DFT results

A Ga atom (bonded to 5 O at 1.83 to 2.06 Å) in amorphous mixed oxide of indium, gallium and zinc in the atomic proportions 1:4:1 (non-defective cell, melt-quench realization 7) was studied in DFT-r2SCAN (remark: such values missed their lab check; a learned potential made the glass; the sign means little, as η is near 1), where its C_Q(⁷¹Ga) equals 10.4 MHz and its quadrupolar asymmetry parameter ηQ equals 0.93.